DFT results

At the r2SCAN+rVV10 level, Pm-3m CoGa(111) on R-3m RbHoO2(0001) shows a shortest distance across the interface of 3.55 Å and an interface dipole (ID) of 3.46 eV. According to r2SCAN+rVV10, tetragonal Sn (110) deposited on monoclinic B4C (010) has a shortest distance across the interface of 2.23 Å and an interface dipole (ID) of 0.37 eV.